Simulation summary

We ran PBEsol at r2SCAN's lattice on the F–C complex (F_O–C_Al) in α-Al2O3 [R-3c, no. 167] (charge +2, C1 symmetry) and found that its average C–O bond length over 3 bonds to the defect C is 1.303 Å and its average F–Al bond length over 2 bonds to the defect F is 1.865 Å.